First-principles data

crystal; theory; remark; result
Ba₅Sb₄(100)/ruthenium ditelluride (100) interface; r²SCAN+rVV10; -; "W_sep 1.06 J m⁻²; minimum interfacial distance 2.82 angstrom; interfacial dipole shift -0.400 eV"
molybdenum disilicide (110) contact on SrZnF₄(001), fit 2; r²SCAN+rVV10 with HSE06 band edges; this method failed a lab check: a barrier's change between two metals on one substrate; "n-type SBH 1.37 eV; p-type SBH 6.28 eV"